Simulation summary

Within transition-state theory on r²SCAN+rVV10 with PBEsol's prefactor, one adsorbed Rh atom at an A-type step (square microfacet) of Rh(111) with an alternating Rh–Sn step edge (remark: this method missed its lab check on barriers; the slab's magnetism may be an artefact; the added element's arrangement is assumed; only a scale, as the barrier is under 3 kT) is found to have a rate per path of hopping on the terrace (100 °C) of 9.8e+10 s⁻¹, a rate per path of hopping on the terrace (250 °C) of 2.3e+11 s⁻¹ and a rate per path of hopping on the terrace (400 °C) of 3.6e+11 s⁻¹.
isolated Mo(ads) at step B (triangular microfacet) of Ir(111) was studied in transition-state theory on r²SCAN+rVV10 (remark: this method missed its lab check on barriers), where its rate per path of hopping on the terrace (25 °C) equals 500 s⁻¹, its rate per path of hopping on the terrace (100 °C) equals 48000 s⁻¹, its rate per path of hopping on the terrace (250 °C) equals 8.8e+06 s⁻¹ and its rate per path of hopping on the terrace (400 °C) equals 1.6e+08 s⁻¹.
Within transition-state theory on PBEsol, the isolated W adatom on Ru(0001) at an A step (square microfacet) (remark: the same calculation in r2SCAN+rVV10 missed its lab check on barriers; the adatom is metastable, as it's lower once it enters or rearranges the surface) is found to have a rate per path of hopping on the terrace (25 °C) of 82 s⁻¹, a rate per path of hopping on the terrace (100 °C) of 10000 s⁻¹, a rate per path of hopping on the terrace (250 °C) of 2.6e+06 s⁻¹ and a rate per path of hopping on the terrace (400 °C) of 5.5e+07 s⁻¹.
isolated Ir(ads) at step B (triangular microfacet) of Cu(111) was studied in transition-state theory on r²SCAN+rVV10 (remark: this method missed its lab check on barriers; the adatom is metastable, as it's lower once it enters or rearranges the surface; only a scale, as the barrier is under 3 kT), where its rate per path of hopping on the terrace (100 °C) equals 1.5e+11 s⁻¹, its rate per path of hopping on the terrace (250 °C) equals 3.1e+11 s⁻¹ and its rate per path of hopping on the terrace (400 °C) equals 4.7e+11 s⁻¹.